With LDA, we obtain for SiGe (No. 51) a shear modulus (Hill average) of 61.34 GPa and a Young's modulus (Hill average) of 148.6 GPa.
Calculations on Co (Fm-3m) (+1% biaxial strain in the (110) plane, other dimensions held) with PBEsol yield a net moment of 1.69 μB/atom. As measured, unstrained Co (fcc, Fm-3m) has a saturation moment per atom of 1.8 μB.
Calculations on the tungsten molybdenum carbide WMo5C6 (No. 38) (-1.5% uniaxial strain along [001], other dimensions held) with PBE yield a density of states within about 0.4 eV of the Fermi level of 0.208 states/eV per atom.
Calculations on the vanadium niobium oxide VNbO4 (No. 65) (+1% biaxial strain in the (001) plane) with PBE yield a net moment of 0.31 μB/atom.
With MACE-MPA-0 (machine-learned potential), we obtain for Ta2S5 (Cmmm) (remark: without LO-TO splitting) a top optical phonon of 362 cm-1.
With MACE-MPA-0 (machine-learned potential), we obtain for K2TeCl6 (No. 225) a bulk modulus of 9 GPa.
With PBEsol, we obtain for the lithium copper fluoride LiCu2F5 (No. 63) a net moment of 0.25 μB/atom.
With PBE, we obtain for the lanthanum silver titanium oxide LaAgTi2O6 (No. 123) (+2.4% biaxial strain in the (001) plane) a volume of 12.3 Å³/atom.